With RPBE on PBEsol geometries, we obtain for In on Ta's site at the 1/2⟨111⟩ screw dislocation in Ta in Im-3m (Burgers vector 1/2⟨111⟩, line along ⟨111⟩, one defect per 8.5 Å of line) (remark: the same calculation in r2SCAN missed its lab check) a binding energy to the dislocation (positive if they attract) of 0.06 eV. Calculations on interstitial H near the interface of pseudomorphic In0.5Ga0.5As on InP(001) (7.0 Å into the InP from interface 1, bonded to 1 P at charge +1, bonded to 1 In at charge -1, Fermi level at the VBM of In0.5Ga0.5As, against H2 molecules) with HISS (remark: one site in one model; not checked against measurements) yield a formation energy (charge 0) of 1.80 eV. Calculations on Co on Al's site in α-Al2O3 in R-3c (charge -2, spin 1, about C3 symmetry, nucleus: Al with 6 O at 1.77 to 2.02 Å, 3.18 Å from the atom with the most spin, mean of 3 alike) with HSE06 hybrid DFT (remark: the isotropic part lacks core polarization) yield a principal ²⁷Al hyperfine value (smallest in size) of 0.58 MHz, a principal ²⁷Al hyperfine value (middle in size) of -1.23 MHz and a principal ²⁷Al hyperfine value (largest in size) of -1.33 MHz. Calculations on MoO2Cl2 adsorbed on AlN(10-10) with one OH on each top Al and one H on each top N (undissociated, 1.08 molecules/nm²) with rev-vdW-DF2//r2SCAN+rVV10 (remark: not checked against measurements; the surface is metastable, as it has a lower form) yield an adsorption energy (negative if bound) of -1.28 eV. Calculations on a C atom (bonded to 3 H and Si; one of 3 alike) of intact adsorbed SiMe3Cl on bare GaN(10-10) (coverage 1.01 per nm²) with r2SCAN ΔSCF on r2SCAN+rVV10 geometries (remark: not checked against measurements; at best metastable, as a reacted form is lower) yield a core-level C 1s binding-energy shift (relative to C bonded to 3 H and Si in gaseous SiMe3Cl) of -0.49 eV, an initial-state part of the C 1s shift (relative to C bonded to 3 H and Si in gaseous SiMe3Cl) of 0.73 eV and a final-state (screening) part of the C 1s shift (relative to C bonded to 3 H and Si in gaseous SiMe3Cl) of -1.22 eV. With HSE06 hybrid DFT, we obtain for an O vacancy with added NH near the interface of SiO2 on the polar faces of 4H-SiC (0.7 Å into a-SiO2 from interface 2, SiO2/4H-SiC(000-1) (C face)) (remark: one site in one model; one charge is only metastable; its rebonding leaves an atom further out short of a bond; this method missed its lab check) a transition level above valence band of 4H-SiC (0/-1) of 4.41 eV and a transition level above valence band of 4H-SiC (0/-2) of 3.69 eV. With r2SCAN meta-GGA, we obtain for an extra F atom in amorphous Ti42Si8N50 (in one cell, at the most stable site, with nearby atoms Si 1.69, Ti 2.29, N 2.55 Å away) (remark: a most stable site has a host atom moved to another place, and a lower one may have been missed; a learned potential made the glass) a Bader charge of F of -0.90 e, a rough partial volume of F of 4.1 Å³, a change in the cell's magnetic moment on adding F of 0.46 μB and a largest displacement of a host atom (one of Ti) of 2.52 Å. With harmonic transition-state theory on r2SCAN+rVV10//rev-vdW-DF2, we obtain for the reaction Rh(Me-amd)(CO)2* → Rh(CH3NC(CH3)NCH2)(CO)2* + H* on Rh(111) precovered with 6.4 CH3 per nm² (1.57 nm² cell, Me-amd: N,N'-dimethylacetamidinate) (remark: the same calculation in rev-vdW-DF2 missed its lab check on clean surfaces' barriers; any barrier to entering the layer is left out; the slab's lower magnetic state isn't used; may be too fast, as any rise to the separated fragments isn't counted) a log10 of the reaction probability per collision from the gas (300 °C, if the layer doesn't block it) of 0.0. Calculations on the band of the rock of NH2 bonded to Si (2 modes per cell) at the reacting site after the step N-H* + Si(nPr)(OMe)3 → N-Si(nPr)(OMe)2* + MeOH on β-Si3N4(0001) surface terminated with 6.0 NH2 and 6.0 NH per nm² (1.5 nm² per periodic cell) with r2SCAN+rVV10 (remark: such values missed their lab check in r2SCAN+rVV10; the product may have lower forms) yield a harmonic wavenumber of the band's lowest mode of 900 cm-1, a harmonic wavenumber of the band's highest mode of 932 cm-1, a harmonic wavenumber (as seen by a field normal to the surface) of 928 cm-1 and a harmonic wavenumber (as seen by a field parallel to the surface) of 912 cm-1. With HISS, we obtain for an oxygen vacancy with N added, close to the interface between Al2O3 and 4H-SiC(0001) (0.8 Å into a-Al2O3 from interface 1, Al2O3/4H-SiC(0001) (Si face)) (remark: one site in one model; includes a wider rearrangement of the stack; not checked against measurements) a passivation reaction energy (negative if exothermic) exchanging atoms with N2 molecules (Fermi level at mid-gap of 4H-SiC) of -1.60 eV and a passivation reaction energy (negative if exothermic) from NH3, releasing 3/2 H2 (Fermi level at mid-gap of 4H-SiC) of -0.37 eV. Calculations on the reaction Ir(C2H4)2(Cp)* → Ir(C2H4)(Cp)* + C2H4* on Ir(111) precovered with 1.9 (Cp) per nm² (slab cell with a surface area of 1.61 nm²) with harmonic transition-state theory on RPBE//rev-vdW-DF2 (remark: the layer has a lower arrangement that the search missed; the barrier may be too high, as the path starts above the reactants' lowest state; may be too fast, as any rise to the separated fragments isn't counted; the reactant is unbound in this method, so this means little) yield a log10 of the forward rate constant in s⁻¹ (200 °C) of -9.9, a log10 of the forward rate constant in s⁻¹ (300 °C) of -5.9 and a log10 of the forward rate constant in s⁻¹ (400 °C) of -3.1. With r2SCAN molecular dynamics, we obtain for one impact of a neutral 50 eV Ar atom on clean TiN(100) (incident at 55° from the normal, on a line that passes 1.89 Å from N at the top and 1.72 Å from Ti 0.2 Å below the top, slab at 0 K, depths below the host's highest atom, negative above it) (remark: one trajectory, not a mean) a kinetic energy of the slab (at 26.1 fs) of 0.43 eV, a kinetic energy of the slab (at 30.5 fs) of 1.02 eV, a kinetic energy of the slab (at 43 fs) of 8.84 eV, a kinetic energy of the slab (at 60.7 fs) of 11.88 eV, a kinetic energy of the slab (at 86.8 fs) of 11.60 eV and a kinetic energy of the slab (at 106.1 fs) of 13.63 eV. Calculations on C2H4 adsorbed on Si(111), with one Cl on each top Si atom (coverage 0.87 per nm², intact) with rev-vdW-DF2//r2SCAN+rVV10 (remark: not checked against measurements) yield an adsorption energy (negative if bound) of -0.15 eV. With ωB97M-V//ωB97X-D3(BJ), we obtain for gaseous WCl5(thf) (name: pentachloro(tetrahydrofuran)tungsten) a W 5d share of the extra electron's orbital in the relaxed anion of 67 %, a Cl 3p share of the extra electron's orbital in the relaxed anion of 29 % and a root-mean-square radius of the extra electron's orbital in the relaxed anion of 1.7 Å. Calculations on bulk SiGe (F-43m) in which 3.12% of the germanium sites are occupied by manganese (impurity density 7.3×10²⁰ cm⁻³) (ordered alloy, periodic dopants in charge state q = 0, undoped lattice parameters from r2SCAN, w/o SOC) with r2SCAN meta-GGA (remark: not checked against measurements; its carriers are neither clearly free nor bound; the valence band edge is ill-defined) yield a theoretical mean energy of the majority-spin impurity band in the gap (above the valence band edge) of 0.32 eV, a theoretical bottom of the majority-spin impurity band in the gap (above the valence band edge) of 0.08 eV, a theoretical top of the majority-spin impurity band in the gap (above the valence band edge) of 0.60 eV, a filling of the majority-spin impurity band in the gap of 5 %, a share on Mn of the majority-spin impurity band in the gap of 24 % and a share on Mn's neighbors of the majority-spin impurity band in the gap of 22 %. With HSE06 hybrid DFT, we obtain for a nitrogen dopant on an oxygen site paired with a nitrogen dopant on an oxygen site in monoclinic zirconia (charge +2, spin 1, on the O site with 3 Zr at a mean 2.09 Å and the O site with 3 Zr at a mean 2.09 Å, about C1 symmetry, nucleus: Zr with 6 O at 2.03 to 2.31 Å and 1 N at 2.35 Å, 3.13 Å from the atom with the most spin) (remark: the ground state is unsure; the isotropic part is numerically unsure by about 3 MHz; the isotropic part lacks core polarization) an isotropic ⁹¹Zr hyperfine coupling a of -22.2 MHz. With r2SCAN+rVV10, we obtain for a gain peak (mostly the umbrella of CH3 bonded to Pt; the lower in wavenumber of 2 such) in the infrared difference spectrum (after less before, reacting groups only, field normal to the surface, 20 cm-1 line width) of the step Pt(MeCp)Me3 → C9H15Pt* + H* (Pt(MeCp)Me3 dissociates at a C-H bond of the ring's methyl) on Ru(0001), with a quarter layer of O in hcp hollows (2×2) (1.0 nm² per periodic cell) (remark: not checked against measurements; the product may have lower forms) an infrared intensity gained (per cell, as that of one line of the same height) of 3.8 km/mol. Calculations on the gas-phase ligand exchange Ru(EtCp)(dmpd) + AlCl3 → Ru(dmpd)Cl + Al(EtCp)Cl2 (dmpd: 2,4-dimethylpentadienyl) with ωB97X-D3(BJ) yield a Ru-C distance (reacting bond in the first reactant) of 2.18 Å, a Ru-C Mayer bond order (reacting bond in the first reactant) of 2.23, a Hirshfeld charge on the Ru in the first reactant of 0.34 e, a Al-Cl distance (reacting bond in the second reactant) of 2.07 Å, a Al-Cl Mayer bond order (reacting bond in the second reactant) of 1.27 and a Hirshfeld charge on the Al in the second reactant of 0.54 e. Calculations on a surface Co atom (bonded to 9 Co, and to N of the adsorbate; 0.2 Å above the adsorbate-free surface's top heavy atom; one of 2 alike) beside the adsorbed product of the step SiH3(NiPr2) → SiH3* + NiPr2* on pristine Co(0001) (areal coverage of 1.19 per square nanometer) with RPBE ΔSCF on r2SCAN+rVV10 geometries (remark: its lab check passed, but had no case like this; its calibration, in a metal, may not carry over; the product may have lower forms; about the mean of a spin-split line) yield a core-level Co 2p3/2 binding energy (from the Fermi level, calibrated to one measured line) of 778.20 eV. Calculations on the iron interstitial in alpha-arsenic telluride with r2SCAN+rVV10 (remark: this charge state isn't settled) yield a distance from the Fe atom to its nearest neighbour, As (charge +2) of 2.43 Å, a distance from the Fe atom to its nearest neighbour, As (charge +1) of 2.39 Å and a distance from the Fe atom to its nearest neighbour, As (charge 0) of 2.39 Å. Calculations on gaseous MnMe2 (name: dimethylmanganese) with binary-encounter-Bethe (BEB) theory on G0W0 levels//ωB97X-D3(BJ) (remark: not checked against measurements) yield a peak total electron-impact ionization cross section of 10.6 Å² and an electron energy at the peak of the ionization cross section of 75 eV. Calculations on the protolytic elimination of HCl from WO(NH2)3Cl + NH3 to form WO(NH2)4 in the gas phase with ωB97X-D3(BJ) yield a reaction entropy at 298 K and 1 bar of 0.5 J/(mol K) and a zero-point contribution to the reaction enthalpy of -9.3 kJ/mol. With r2SCAN on r2SCAN+rVV10 geometries, we obtain for a freestanding ZrO2 membrane with (001) faces and 6 cation layers, derived from the polar oIII polymorph (Pca2_1) (polar c axis, 1×2 cell, 2 OH⁻ on the P+ face and 2 H⁺ on the P− face, 1 Ba_Zr + 1 V_O per 53 Å² cell, Ba in the outermost cation layer of the P− face) (remark: not checked against measurements; includes a lasting rearrangement of the host) a solution energy (taking up rock-salt BaO and giving off monoclinic ZrO2) of -2.008 eV per Ba. Calculations on one He atom in amorphous phase of WO3 (solute at rest in its lowest-energy site in one amorphous cell, centred 3.01 Å from the nearest atom of the solute-free host, minimum solute–host separation r(He–O) = 3.02 Å) with r2SCAN+rVV10 (remark: a learned potential made the glass; its cells are open ones, with large voids) yield a harmonic wavenumber of the guest with the glass held still (highest mode) of 80 cm-1. Calculations on a free-standing 0.67 nm thick (100) film of NbP in I41md (4 atomic layers, with 2.6 H atoms/nm² adsorbed in an ordered layer on the top face, 300 K, current along [010]) with r2SCAN meta-GGA (remark: not checked against measurements) yield a ballistic conductance per width (Fermi level shifted by -0.2 eV) of 3.21 G₀/nm, a ballistic conductance per width (Fermi level shifted by -0.1 eV) of 3.16 G₀/nm, a ballistic conductance per width (Fermi level shifted by +0.1 eV) of 3.48 G₀/nm and a ballistic conductance per width (Fermi level shifted by +0.2 eV) of 2.48 G₀/nm. With HSE06 on r2SCAN geometries, we obtain for an In atom (bonded to 6 O; 3.76 Å from the defect) at an O vacancy with one H 2.6 Å away (charge -1; as H on metal; the missing O was bonded to 3 In and 1 Ga; the metals nearest to the vacant site are In at 1.7 Å, Ga at 2.2 Å, In at 2.2 Å, Ga at 2.5 Å and Ga at 3.5 Å) in a-In-Ga-O (cation ratio In:Ga = 2:1) (remark: such values missed their lab check, which had only other elements; a learned potential made the glass; metals trap two of the electrons, and in HSE06 such forms are almost never as stable as charge +1) a quadrupole coupling C_Q of ¹¹⁵In of 67 MHz. Calculations on the band of the umbrella of CH3 bonded to three Mo (mixed with the antisymmetric deformation of CH3 bonded to three Mo; one mode per cell) at the reacting site before the step Me* → CH2* + H* (earlier: Me is adsorbed alone) on bare Mo(110) surface (1.1 nm² per periodic cell) with rev-vdW-DF2 (remark: not checked against measurements) yield an infrared intensity (per cell, field normal to the surface) of 15 km/mol. With HSE06 on r2SCAN+rVV10 geometries, we obtain for vacancy-compensated Y-doped Hf0.25Zr0.75O2 (monoclinic, P21/c) with 12.5% Y on cation sites and 3.12% vacancies on O sites (zero stress, one Zr21Hf7Y4O62 special quasirandom structure (SQS)) (remark: not checked against measurements; a more distorted form of the stress-free polar phase is lower) an energy relative to the polar Pca21 phase of -59.2 meV per formula unit. With transition-state theory on HSE06-D3(BJ)//r2SCAN+rVV10, we obtain for the reaction O-B(OMe)2* + H2O → O-B(OH)(OMe)* + MeOH (co-reactant's ligand exchange; following O-H* + B(OMe)3 → O-B(OMe)2* + MeOH; the grafted B is bonded to one O of the surface) on α-cristobalite SiO2(101) with 4.9 single silanols per nm² (1.63 nm² cell) (remark: r2SCAN+rVV10 missed its lab check on barriers; a higher saddle may lie on the way; the products lie above the transition state) a log10 of the rate constant of crossing the barrier in s⁻¹ (from the adsorbed state, 300 °C) of 4.8 and a log10 of the rate constant of crossing the barrier in s⁻¹ (from the adsorbed state, 400 °C) of 5.7. With r2SCAN meta-GGA, we obtain for a ruthenium dopant on a zinc site in ordered Mg0.25Zn0.75Se in #215 (ordered phase of the alloy) (remark: the spin is unsure) a local moment on the Ru atom (charge -1, in its PAW sphere) of 2.29 μB. With PBEsol ΔSCF on r2SCAN+rVV10 geometries, we obtain for a C atom (in C5MoO5; bonded to O and Mo, and to 3 Ni of the surface; one of 3 alike) of reacted Mo(CO)6 (split into C5MoO5 (on Ni) and CO (on Ni)) on pristine Ni(111) (areal coverage of 1.20 per square nanometer) (remark: its lab check passed, but had no case like this; other products may be lower) a core-level C 1s binding energy (from the Fermi level, calibrated to one measured line) of 285.39 eV. With rev-vdW-DF2, we obtain for an isolated Ni atom adsorbed on the basal plane of single-layer 1T-HfSe2 (remark: the same calculation in r2SCAN+rVV10 missed its lab check on metal adatoms; the program warned about an electronic state) an adsorption energy from the free atom (negative if bound) of -4.248 eV.